Simulation summary

We ran r2SCAN+rVV10 on the reaction O-H* + RuCp2 → O-Ru(C5H5)* + CpH (RuCp2 = bis(cyclopentadienyl)ruthenium) on methylated amorphous SiO2 (a model of SiOCH), with 2.8 Si-CH3 and 1.4 OH per nm² (1.45 nm² cell) (remark: one patch of a glass that a learned potential made; the slab may have a lower form) and found that its Ru-O distance of the bond formed in the reaction, in the product geometry is 1.93 Å.